First-principles data

formula; case; functional; remark; result
nitrogen incorporated in place of oxygen in an amorphous In-Ga-O network (In-to-Ga ratio of 1 to 5); at EF = E_CBM, against ½N2 and ½O2; HSE06 hybrid DFT; "a learned potential made the glass; not checked against measurements, and a related check on crystals missed"; "standard deviation of the defect formation energy across sites (q = +1) 0.57 eV; standard deviation of the defect formation energy across sites (q = -1) 0.41 eV"
neutral hydrolysis of the Hf–N bond of HfF3-NH2 (a model cluster for the oxidized hafnium nitride surface) in water; hydrolysis in pure H₂O, 3 explicit waters in addition to the reactants; PBE0-D3(BJ)/SMD//B3LYP-D4; "this method missed its lab check; the metal has fewer neighbors than in many solids, so may react far more easily than its film; the metal may hold too few waters; ωB97M-V's barriers on metals are below measured ones"; "Δ‡G at 25 °C (greatest increase from the reactants or any preceding local minimum) 49.9 kJ/mol; per-bond log10 TST rate (rate in s⁻¹) in water alone at T = 25 °C 4.1"